Computed values

PET-OMat-S (machine-learned potential) run on IrCo7 (P-6m2) finished: lowest zone-center optical phonon frequency (negative if imaginary) = 52.50 cm⁻¹
PET-OMat-S (machine-learned potential) run on GaCuSSe (Cc), (001) biaxial strain, ε_∥ = +1.5%, ε_⊥ = 0 finished: lowest zone-center optical phonon frequency (negative if imaginary) = 67.72 cm⁻¹
PET-OMat-S (machine-learned potential) run on hexagonal-diamond Ge, [11-20] axis strained uniaxially by +0.8% finished: lowest zone-center optical phonon frequency (negative if imaginary) = 48.77 cm⁻¹
DFT (PBEsol) run on Cu2SnBi (P-6m2) finished: lowest zone-center optical phonon frequency (negative if imaginary) = 86.25 cm⁻¹
PET-OMat-S (machine-learned potential) run on In2BN3 (P3m1) finished: lowest zone-center optical phonon frequency (negative if imaginary) = -250.0 cm⁻¹
DFT (PBEsol) run on dhcp Pd (P63/mmc) finished: lowest zone-center optical phonon frequency (negative if imaginary) = 56.38 cm⁻¹
PET-OMat-S (machine-learned potential) run on ordered W0.5Mo0.5Ge0.5Si1.5 (Amm2) finished: lowest zone-center optical phonon frequency (negative if imaginary) = 152.1 cm⁻¹
PET-OMat-S+D3(BJ) (machine-learned potential) run on In3GaSe4 (P3m1), -3% biaxial strain in the (0001) plane finished: lowest zone-center optical phonon frequency (negative if imaginary) = 17.12 cm⁻¹
DFT (LDA) run on zincblende HgTe, [110] axis strained uniaxially by -0.8% finished: lowest zone-center optical phonon frequency (negative if imaginary) = 118.7 cm⁻¹
PET-OMat-S (machine-learned potential) run on NbCoAl10 (R-3) finished: lowest zone-center optical phonon frequency (negative if imaginary) = 100.6 cm⁻¹
DFT (PBE) run on δ-WN (P-6m2) finished: lowest zone-center optical phonon frequency (negative if imaginary) = 450.7 cm⁻¹
DFT (PBEsol) run on BaCaFeH6 (F-43m) finished: lowest zone-center optical phonon frequency (negative if imaginary) = 134.6 cm⁻¹
optB88-vdW run on BiAgCs2Cl6 (Fm-3m), using the Cs2AgInCl6 cell parameters finished: lowest zone-center optical phonon frequency (negative if imaginary) = -40.43 cm⁻¹
DFT (PBE) run on WC-type MoN (P-6m2) finished: lowest zone-center optical phonon frequency (negative if imaginary) = 473.7 cm⁻¹
PET-OMat-S (machine-learned potential) run on AlGa2P3 (Imm2) finished: lowest zone-center optical phonon frequency (negative if imaginary) = 100.6 cm⁻¹
DFT (PBEsol) run on CuAu-I ordered In0.5Ga0.5As (P-4m2) finished: lowest zone-center optical phonon frequency (negative if imaginary) = 57.61 cm⁻¹
DFT (PBEsol) run on kyawthuite (BiSbO4) (C2/c) finished: lowest zone-center optical phonon frequency (negative if imaginary) = 56.32 cm⁻¹, average high-frequency dielectric constant = 5.579, polarization-averaged long-wavelength refractive index = 2.362
PET-OMAD-S (machine-learned potential) run on Al2In4P5As (Pm) finished: lowest zone-center optical phonon frequency (negative if imaginary) = 47.58 cm⁻¹
PET-OMat-S (machine-learned potential) run on In5Sb4Bi (Cm) finished: lowest zone-center optical phonon frequency (negative if imaginary) = 14.14 cm⁻¹
DFT (PBE) run on TlBr, 2D form finished: lowest zone-center optical phonon frequency (negative if imaginary) = 22.70 cm⁻¹
r²SCAN+rVV10 run on CdI2-type HfSe2 finished: lowest zone-center optical phonon frequency (negative if imaginary) = 105.2 cm⁻¹
DFT (PBEsol) run on ordered Ba0.5Ca0.5ZrO3 (P4/mmm), using the BaSrZr2O6 cell parameters finished: lowest zone-center optical phonon frequency (negative if imaginary) = -147.3 cm⁻¹
DFT (PBEsol) run on NaSn3 (Pm-3m), +1.2% uniaxial strain along [001] finished: lowest zone-center optical phonon frequency (negative if imaginary) = 43.46 cm⁻¹
DFT (r2SCAN) run on ordered EuS0.5Te0.5 (P4/mmm) finished: lowest zone-center optical phonon frequency (negative if imaginary) = 46.76 cm⁻¹